Calculated properties

* monoclinic AgPd2AuO4 in No. 10: DFT (r2SCAN) bulk modulus B 145 GPa
* monoclinic AgZnCoF6 in No. 9: r²SCAN+U bulk modulus B 55 GPa
* orthorhombic Rb2PbBr4 in No. 55: r²SCAN+rVV10 bulk modulus B 17 GPa
* monoclinic MnNb3O6 in No. 12: r²SCAN+U bulk modulus B 194 GPa
* rhombohedral Pd2CuSn4 in No. 166: DFT (r2SCAN) bulk modulus B 93 GPa
* Ti2AuIn in P4/mmm: DFT (r2SCAN) bulk modulus B 127 GPa
* PdCuAu2 in P4/mmm: DFT (r2SCAN) bulk modulus B 164 GPa
* rhombohedral Bi6GeSe10 in No. 166: r²SCAN+rVV10 bulk modulus B 36 GPa
* orthorhombic La3Mg3Zn8 in No. 71: DFT (r2SCAN) bulk modulus B 60 GPa
* orthorhombic LaScS3 in No. 62: DFT (r2SCAN) bulk modulus B 79 GPa
* monoclinic Mn3Sn(PO4)4 in No. 6: r²SCAN+U bulk modulus B 46 GPa
* trigonal AgTi3S6 in No. 163: DFT (r2SCAN) bulk modulus B 53 GPa